With r²SCAN, we obtain for Mg2SSe [I-42d] a formation energy per atom of -1.6 eV/atom.
With r²SCAN, we obtain for MgPb2SSe2 [P-3m1] a formation energy per atom of -0.9 eV/atom.
Calculations on Ta2NbN3 [P-62c] with HSE06 yield a formation energy per atom of -1.3 eV/atom.
Calculations on Nb4MoWC2N4 [Cm] with PBEsol yield a formation energy per atom of -0.8 eV/atom.